First-principles data

Within r2SCAN, Cu3In [P63/mmc, No. 194] is found to have an electronic DOS in a window of about ±0.4 eV centered on the Fermi energy of 0.296 states/eV per atom. Within PBEsol+U, the (100) surface of BeZn4S5 [I-4m2] (5.6 Å film) (remark: doubtful: it includes the strain energy of another functional's geometry) is found to have a surface energy per unit area of 0.6 J/m^2. the Mo4NbRu2Ti(11-20) surface [R-3m, No. 166] (8.8 Å film) was studied in r2SCAN+D3(BJ)-ATM (remark: doubtful: it includes the strain energy of another functional's geometry), where its surface energy per unit area equals 2.8 J/m^2. Within SOGGA, Cr2KO8RbSr [R3m, No. 160] is found to have an average electron effective mass of 2.68 mₑ. the AlGa2Hf2(100) surface [Fdd2, No. 43] (9.3 Å film) was studied in r2SCAN, where its surface energy per unit area equals 1.8 J/m^2. Within r2SCAN+SOC, the (110) surface of TaWSi4 [P4/mmm] (4.6 Å film) is found to have a work function of 4.4 eV. Within PBEsol, the (001) surface of Zr4Ag [I4/mmm] (10.6 Å film) is found to have a work function of 4.0 eV. Within HSE12, a (10-10) film of SrPt2CuSi2 (about 11 Å thick (on the ordered crystal's own axes), with Pd for the outermost Pt) (remark: doubtful) is found to have an electronic DOS in a window of about ±0.2 eV centered on the Fermi energy of 0.258 states/eV per atom. Substitutional As on the Se site (As_Se) in PtSe2TaTe2 [P-3m1, No. 164] (1 in 8) was studied in rVV10, where its substitutional energy equals 0.3 eV. Within r2SCAN+SOC, a neutral Pd antisite on the La site (Pd_La) in InLa2Pd3Si4 [P-4m2, No. 115] (30-atom cell) is found to have an electronic DOS in a window of about ±0.4 eV centered on the Fermi energy of 0.353 states/eV per atom. Within HSE06, substitutional Ca on the Rb site (Ca_Rb) in RbTe [Pbam, No. 55] (1 in 16) is found to have a substitutional energy of 0.2 eV. Substitutional Re on the Mg site (Re_Mg) in NiAs-type MgTe (1 in 18) was studied in SCAN+rVV10, where its net spin magnetic moment per cell equals 0.999 μ_B and its largest atomic spin magnetic moment equals 0.852 μ_B. Ca8CuNi3 [Pm] was studied in PBEsol, where its heat of formation equals -0.1 eV/atom. Substitutional In on the Tl site (In_Tl) in PdTlYb [P31m, No. 157] (1 in 9) was studied in HSE06, where its substitutional energy equals -0.4 eV. Experiment gives unstrained FLi (Fm-3m) a band gap of 14.2 eV (bulk). FLi [I4/mmm, No. 139] (under -1.6% of biaxial strain in the (001) plane) was studied in HSE06@PBE, where its calculated widest DOS gap near the Fermi level EF equals 11.64 eV and its calculated HOMO-LUMO gap equals 11.64 eV. Substitutional vanadium on the Ta site in M-O4TaY [C2/c, No. 15] (1 in 4) was studied in PET-OMAD-S (machine-learned potential), where its substitutional energy equals 1.9 eV. Within HSE06, a neutral Ga antisite on the La site (Ga_La) in AgGaLa4 [P4/mcc, No. 124] (24-atom cell) is found to have an electronic DOS in a window of about ±0.4 eV centered on the Fermi energy of 0.939 states/eV per atom. Within r2SCAN, Au substituting for Cd in CdInPS [R3m] (1 in 7) (remark: doubtful) is found to have a net spin magnetic moment per cell of 0.248 μ_B and a largest atomic spin magnetic moment of 0.050 μ_B. Within HSE06, the C2Hf2Ti(001) surface [C2/m, No. 12] (17.6 Å film) is found to have a work function of 2.7 eV. Substitutional Pt on the Au site (Pt_Au) (site 1 of 3) in Au4InSi3Sr2 [P-4m2, No. 115] (25% Pt) was studied in r2SCAN, where its unit cell dimension a equals 4.394 Å, its c lattice constant equals 10.70 Å, its average distance from the dopant site to its 4 nearest neighbors equals 2.516 Å and its volume change per atom equals -1.810 %. Within HSE06, AgMnPt2 [P2/m, No. 10] is found to have an electronic DOS in a window of about ±0.4 eV centered on the Fermi energy of 0.322 states/eV per atom and a largest atomic spin magnetic moment of 4.386 μ_B. MoPd8 [I4/mmm, No. 139] was studied in SevenNet-0 (machine-learned potential), where its volume equals 15 Å³/atom. the AlAuCuMn(110) surface [F-43m, No. 216] (6.5 Å film) was studied in r2SCAN, where its electronic DOS in a window of about ±0.2 eV centered on the Fermi energy equals 0.380 states/eV per atom and its largest atomic spin magnetic moment equals 4.171 μ_B. A neutral Al vacancy (next to 3 P and 1 Sb) in Al4PAsSb2 [P3m1] (32-atom cell) was studied in r2SCAN, where its mean radial displacement of the defect's first coordination shell (positive outward) equals 0.059 Å and its greatest distance moved by any host atom equals 0.441 Å.